First-principles data

RPBE//rev-vdW-DF2 run on N2O(ads) → NO(ads) + N(ads) on Me-amd-precovered (2.5 nm⁻²) Rh(111), 1.57 nm² cell, Me-amd: N,N'-dimethylacetamidinate (remark: the clean surface's cell may differ in width) finished: ΔETS relative to the clean surface (gas-phase reference for both) = -0.03 eV
optB88-vdW//rev-vdW-DF2 run on dissociation of adsorbed Si2H6 into SiH3SiH2* and H* on Si-terminated MoSi2(112) (tetragonal phase) bearing 2.4 (CH3)3CN per nm², slab area 1.65 × 10⁻¹⁴ cm² per cell (remark: the same calculation in rev-vdW-DF2 missed its lab check on clean surfaces' barriers; the clean surface's cell may differ in width; it binds differently on the clean surface) finished: ΔETS relative to the clean surface (gas-phase reference for both) = 0.34 eV
rev-vdW-DF2 run on Ni(CH2CHCH2)2* → Ni(CH2CHCH2)(CH2CHCH)* + H* step on Ni-terminated δ-Ni2Si(100), indexed with b < a < c, at an Cl precoverage of 5.7 nm⁻², slab area 1.05 × 10⁻¹⁴ cm² per cell (remark: this method missed its lab check on clean surfaces' barriers; it binds differently on the clean surface) finished: ΔETS relative to the clean surface (gas-phase reference for both) = 1.67 eV
r2SCAN+rVV10//rev-vdW-DF2 run on elementary step HCOOH* → HCO* + OH* on the Ir(211) surface precovered by acetylacetonate (1.6 per nm²), 1.82 nm² cell, acac: acetylacetonate (remark: the same calculation in rev-vdW-DF2 missed its lab check on clean surfaces' barriers; the layer has a lower arrangement that the search missed; counts from the reactant's rearranged layer; the top may be too high, as its layer is in a higher form than the reactant's; the search may have missed a lower arrangement of the layer; the clean surface's cell may differ in width) finished: ΔETS relative to the clean surface (gas-phase reference for both) = 0.32 eV
optB88-vdW//rev-vdW-DF2 run on elementary step AlCl* → Al* + Cl* on the mixed Al/Rh-terminated RhAl(110) surface bearing 8.9 pre-adsorbed O per nm², slab area 1.01 × 10⁻¹⁴ cm² per cell (remark: the same calculation in rev-vdW-DF2 missed its lab check on clean surfaces' barriers; the saddle has no imaginary mode on a rigid slab; the surface itself rearranges; the layer rearranges into a higher form than its reference, and a lower one may exist; may include a further rebuilding of the surface) finished: ΔETS relative to the clean surface (gas-phase reference for both) = -0.93 eV
RPBE//rev-vdW-DF2 run on the reaction Ta(CH3)3Cl2* → Ta(CH2)(CH3)2Cl2* + H* on Si-terminated TaSi2(10-12) precovered with 13.8 H per nm², 1.53 nm² cell (remark: the surface itself rearranges; it binds differently on the clean surface) finished: ΔETS relative to the clean surface (gas-phase reference for both) = 1.22 eV
optB88-vdW//rev-vdW-DF2 run on reaction AlH3(N(CH3)3)* → AlH3* + N(CH3)3* on Al-terminated θ-CuAl2(001) precovered with 3.3 (Cp) per nm², slab area 1.83 × 10⁻¹⁴ cm² per cell (remark: the same calculation in rev-vdW-DF2 missed its lab check on clean surfaces' barriers; the barrier may be far too high, as the path may not begin at the reactant's lowest pose; the saddle has no imaginary mode on a rigid slab; the surface itself rearranges; the layer rearranges into a higher form than its reference, and a lower one may exist; the search may have missed a lower arrangement of the layer; the clean surface's cell may differ in width) finished: ΔETS relative to the clean surface (gas-phase reference for both) = 0.75 eV
RPBE//rev-vdW-DF2 run on reaction Mo((CH3)3CN)2(N(CH3)2)2* → Mo((CH3)3CN)2(CH3NCH2)(N(CH3)2)* + H* on Mo(321) precovered with 1.8 (CH3)3CN per nm², slab area 1.67 × 10⁻¹⁴ cm² per cell (remark: the clean surface's value is doubtful) finished: ΔETS relative to the clean surface (gas-phase reference for both) = 2.25 eV
r2SCAN+rVV10//rev-vdW-DF2 run on the reaction Ru(C2H5)Cp(CO)2* → Ru(C2H5)(CO)2* + (Cp)* on Ru(0001) precovered with 7.5 CO per nm², 1.59 nm² cell (remark: the same calculation in rev-vdW-DF2 missed its lab check on clean surfaces' barriers; DFT didn't follow the whole path; the clean surface's value is doubtful; it binds differently on the clean surface) finished: ΔETS relative to the clean surface (gas-phase reference for both) = 1.29 eV
RPBE//rev-vdW-DF2 run on the reaction SiH3N(CH3)2* → SiH2N(CH3)2* + H* on Ni/Si-terminated NiSi(111) precovered with 2.6 PF3 per nm², 1.16 nm² cell (remark: the saddle has no imaginary mode on a rigid slab; the layer rearranges into a higher form than its reference, and a lower one may exist; it binds differently on the clean surface; the clean surface's value is doubtful) finished: ΔETS relative to the clean surface (gas-phase reference for both) = 0.98 eV
rev-vdW-DF2 run on the reaction Ti(CH3CH(CH3)O)4* → Ti(CH3CH(CH3)O)3(CH3C(CH3)O)* + H* on Si-terminated C54-TiSi2(111) precovered with 4.4 I per nm², 1.82 nm² cell (remark: this method missed its lab check on clean surfaces' barriers; it binds differently on the clean surface) finished: ΔETS relative to the clean surface (gas-phase reference for both) = 1.26 eV
r2SCAN+rVV10//rev-vdW-DF2 run on reaction H2* → 2 H* on Al/Sc-terminated Al3Sc(111) precovered with 16.4 Al per nm², slab area 1.16 × 10⁻¹⁴ cm² per cell (remark: the same calculation in rev-vdW-DF2 missed its lab check on clean surfaces' barriers; it binds differently on the clean surface) finished: ΔETS relative to the clean surface (gas-phase reference for both) = 0.58 eV
RPBE//rev-vdW-DF2 run on reaction Ni(CH2CHCH2)(Cp)* → Ni(Cp)* + CH2CHCH2* on Al/Ni-terminated NiAl(110) precovered with 22.4 Ni per nm², slab area 0.94 × 10⁻¹⁴ cm² per cell (remark: the surface itself rearranges; the layer rearranges into a higher form than its reference, and a lower one may exist; only an estimate, as no saddle converged; it binds differently on the clean surface; the clean surface's value is doubtful) finished: ΔETS relative to the clean surface (gas-phase reference for both) = -3.20 eV
r2SCAN+rVV10//rev-vdW-DF2 run on the reaction AlH(CH3)2* → AlH(CH3)* + CH3* on Al-terminated Al3Ta(110) precovered with 8.6 CH3 per nm², 1.4 nm² cell (remark: the same calculation in rev-vdW-DF2 missed its lab check on clean surfaces' barriers; the layer has a lower arrangement that the search missed; the surface itself rearranges; the layer rearranges into a higher form than its reference, and a lower one may exist; only an estimate, as no saddle converged; a reactant or product has no intact minimum; it binds differently on the clean surface) finished: ΔETS relative to the clean surface (gas-phase reference for both) = 1.28 eV
rev-vdW-DF2 run on reaction CoCl2* + H* → CoCl* + HCl* on Si-terminated CoSi2(111) precovered with 10.8 H per nm², slab area 1.12 × 10⁻¹⁴ cm² per cell (remark: this method missed its lab check on clean surfaces' barriers; the layer rearranges into a higher form than its reference, and a lower one may exist; the clean surface's value is doubtful; the barrier may be too low, as DFT didn't follow the whole path) finished: ΔETS relative to the clean surface (gas-phase reference for both) = 0.47 eV
r2SCAN+rVV10//rev-vdW-DF2 run on reaction NiCp(NO)* → Ni(Cp)* + NO* on Si-terminated NiSi2(111) precovered with 15.6 Ni per nm², slab area 1.15 × 10⁻¹⁴ cm² per cell (remark: the same calculation in rev-vdW-DF2 missed its lab check on clean surfaces' barriers; it binds differently on the clean surface) finished: ΔETS relative to the clean surface (gas-phase reference for both) = -0.73 eV
rev-vdW-DF2 run on decomposition of adsorbed W(CH3)6 to adsorbed W(CH2)(CH3)5 and adsorbed H on silicon-terminated tetragonal WSi2(112) with 7.2 preadsorbed hydrogen atoms per square nanometer, slab area 1.24 × 10⁻¹⁴ cm² per cell (remark: this method missed its lab check on clean surfaces' barriers; only an estimate, as no saddle converged; the clean surface's value is doubtful) finished: ΔETS relative to the clean surface (gas-phase reference for both) = 0.02 eV